First-principles data

Within MACE-MPA-0 (machine-learned potential), a neutral Li interstitial in zinc-blende ZnSe (F-43m) (32-atom cell, Se-rich) is found to have an energy of formation of -0.46 eV.
The neutral Hf vacancy (site 4 of 4) in Hf8N5 (P-4m2) (N-rich environment, 26 atoms per supercell) was studied in PBEsol, where its energy of formation equals 1.31 eV.
The neutral Cs vacancy in GaCsS2-mC16 (relative to the pure elements, supercell of 32 atoms) was studied in PBE, where its energy of formation equals 3.65 eV.
The neutral In vacancy (next to 1 As and 3 P) in In2PAs (R3m) (relative to the pure elements, supercell of 28 atoms) was studied in SevenNet-0 (machine-learned potential), where its energy of formation equals 2.13 eV.
Within PBEsol, a neutral Te vacancy (6-fold site) in Nb3Te4 (P63/m) (28-atom cell, Nb-rich) is found to have an energy of formation of 1.96 eV.
A neutral Mo-on-W antisite in MoWS2Se2 (P-6m2) (relative to the pure elements, supercell of 24 atoms) was studied in PET-OMat-S+D3(BJ) (machine-learned potential), where its energy of formation equals -0.37 eV.
Within PBE, a neutral In interstitial in In2GaAlO6 (P-6m2) (30-atom cell, from the pure elements) is found to have an energy of formation of 5.66 eV.
A neutral Sb-on-Ga antisite in Al3GaSb3Bi (Pmm2) (32-atom cell, from the pure elements) was studied in r2SCAN+D4 (remark: doubtful: it includes the strain energy of another functional's geometry), where its energy of formation equals 1.99 eV.
Within r2SCAN, the neutral In vacancy in AlInNSb (R3m) (relative to the pure elements, supercell of 28 atoms) is found to have an energy of formation of 1.24 eV.
A neutral Se self-interstitial in GaCuSSe (I2_12_12_1) (relative to the pure elements, supercell of 32 atoms) was studied in PBEsol, where its energy of formation equals 2.30 eV.
A neutral Ge vacancy (site 2 of 2) in SiGe5N8 (I-4) (28-atom cell, from the pure elements) was studied in PBE, where its energy of formation equals 7.74 eV.
Within r2SCAN, a neutral Mo-on-Ti antisite in TiMo3N4 (P63/mmc) (32-atom cell, from the pure elements) (remark: doubtful: it includes the strain energy of another functional's geometry) is found to have an energy of formation of 2.41 eV.
Within PET-OMat-S (machine-learned potential), the neutral Ge vacancy in tetragonal germania (Ge-rich environment, 24 atoms per supercell) is found to have an energy of formation of 10.98 eV.
A neutral Ti vacancy in TiSiO4 (C2/m) (36-atom cell, from the pure elements) was studied in PBE (remark: doubtful: it includes the strain energy of another functional's geometry), where its energy of formation equals 12.37 eV.
Within PET-OMat-S+D3(BJ) (machine-learned potential), a neutral Ge-on-Si antisite (site 2 of 2) in GeSi5N8 (I-4) (28-atom cell, from the pure elements) is found to have an energy of formation of 2.30 eV.
A neutral O vacancy (site 2 of 4) in LaYTa2O8 (P2) (24-atom cell, from the pure elements) was studied in MACE-MPA-0 (machine-learned potential), where its energy of formation equals 6.37 eV.
A neutral Sc interstitial in cubic Sc2O3 (Ia-3) (40-atom cell, Sc-rich) was studied in MACE-MPA-0 (machine-learned potential), where its energy of formation equals 2.05 eV.
A neutral Si-on-Ge antisite (site 2 of 2) in GeSiO4 (Pmmm) (relative to the pure elements, supercell of 36 atoms) was studied in PBEsol+D3 (remark: doubtful: it includes the strain energy of another functional's geometry), where its energy of formation equals -3.06 eV.
A neutral Ge-on-Si antisite in Ti3Co3GeSi2 (P31m) (27-atom cell, from the pure elements) was studied in LDA (remark: doubtful: it includes the strain energy of another functional's geometry), where its energy of formation equals 0.40 eV.
Within PBEsol, the neutral As vacancy in RuAsP (Pmn2_1) (relative to the pure elements, supercell of 24 atoms) is found to have an energy of formation of 3.08 eV.
Within r2SCAN+rVV10, the neutral Ta vacancy in alpha-tantalum hemicarbide (C-rich environment, 27 atoms per supercell) (remark: doubtful: it includes the strain energy of another functional's geometry) is found to have an energy of formation of 4.35 eV.
Within PBE, the neutral In vacancy in AlInPAs (P3m1) (relative to the pure elements, supercell of 36 atoms) (remark: doubtful) is found to have an energy of formation of 2.47 eV.
A neutral N vacancy (next to 4 Al) in In3GaAl2N6 (P3m1) (36-atom cell, from the pure elements) was studied in PET-OMat-S (machine-learned potential), where its energy of formation equals 4.02 eV.
A neutral Bi self-interstitial in half-Heusler yttrium platinum bismuthide (relative to the pure elements, supercell of 24 atoms) was studied in r2SCAN (remark: doubtful), where its energy of formation equals 4.36 eV.
The neutral Sb vacancy (site 1 of 2) in BiSbSeTe2 (Cm) (relative to the pure elements, supercell of 30 atoms) was studied in PET-OMat-S+D3(BJ) (machine-learned potential), where its energy of formation equals 1.65 eV.
A neutral Zr-on-Hf antisite (site 1 of 2) in Hf3ZrO8 (Pmm2) (24-atom cell, from the pure elements) was studied in MACE-MPA-0+D3(BJ) (machine-learned potential), where its energy of formation equals 0.63 eV.
Within PBE, the neutral N vacancy (site 4 of 6) in Al3Ga2InN6 (P3m1) (relative to the pure elements, supercell of 36 atoms) is found to have an energy of formation of 2.87 eV.
Within PBE+D3(BJ), a neutral Se-on-W antisite (site 1 of 3) in MoW3S4Se4 (Pm) (relative to the pure elements, supercell of 24 atoms) is found to have an energy of formation of 5.49 eV.
A neutral O interstitial in Cd2SeTe (P1) (relative to the pure elements, supercell of 24 atoms) was studied in r2SCAN (remark: doubtful: it includes the strain energy of another functional's geometry), where its energy of formation equals -0.27 eV.
A neutral Ag vacancy in MgAg2Cd (Fm-3m) (32-atom cell, from the pure elements) was studied in r2SCAN+rVV10 (remark: doubtful: it includes the strain energy of another functional's geometry), where its energy of formation equals 0.66 eV.
A neutral N self-interstitial in Al4InN5 (R-3m) (relative to the pure elements, supercell of 40 atoms) was studied in PBE (remark: doubtful: it includes the strain energy of another functional's geometry), where its energy of formation equals 4.91 eV.
Within PET-OMat-S (machine-learned potential), a neutral Si-on-Ge antisite (site 2 of 4) in Si8CGe7 (P1) (relative to the pure elements, supercell of 32 atoms) is found to have an energy of formation of -0.01 eV.